r2SCAN run on Be₂SnSiAs₄ (space group P2₁, No. 4) finished: net magnetic moment μ = 0.00 μB per atom
r2SCAN+rVV10 run on Mg2ZrN2 (space group P-3m1) finished: mass per unit volume = 4.10 g/cc, E_hull (compound itself excluded from the hull) = 97 meV/atom, cohesive energy = 5.08 eV atom⁻¹, DOS(EF) = 0.24 per eV per atom
PBEsol run on Nd₅AgCdBi (space group Fmmm, No. 69) finished: B0 = 51 GPa
r2SCAN+U run on RhTi₂₃O₄₈ (space group Cm, No. 8) finished: B0 = 196 GPa
PBEsol run on Cu₂₄Al₇Sn (space group Fm3̄m, No. 225) finished: calculated energy gap = 0.00 eV
DD-RSH-CAM with spin-orbit coupling run on α-Bi₂O₂(SeO₃) finished: calculated energy gap = 4.56 eV
r2SCAN run on Bi₃RuNb₁₂O₃₆ (space group Pm, No. 6) finished: mass per unit volume = 6.10 g/cc, E_hull (compound itself excluded from the hull) = 61 meV/atom, cohesive energy = 6.24 eV atom⁻¹
HSE06 run on In4Se5S (space group C2/m) finished: calculated minimum direct energy gap = 0.52 eV
r2SCAN+rVV10 run on LiTlBa₂Mg₄W₂O₈(PO₄)₄ (space group C2/m, No. 12) finished: net magnetic moment μ = 0.00 μB per atom
r2SCAN+rVV10 run on Ta3Ir4Al2Sb3 (space group Fmm2), (100) surface (remark: may be polar) finished: E_surf = 2.12 J m-2
r2SCAN run on (0 2 1̄)-oriented Ba₂Th₃O₈ surface (space group P1̄, No. 2) finished: E_surf = 0.75 J m-2
r2SCAN+U run on CsLiNi6Sb2O12 (space group C2/m) finished: formation energy from the elements = -1.50 eV atom⁻¹